Calculated properties

We ran r2SCAN meta-GGA on Co at the fcc Rh Σ7 (321)[-111] symmetric tilt GB (substituting on the most open Rh site, one solute atom per 0.81 nm²) (remark: this method missed its lab check) and found that its segregation energy from a substitutional site in bulk Rh (negative if bound) is -0.05 eV.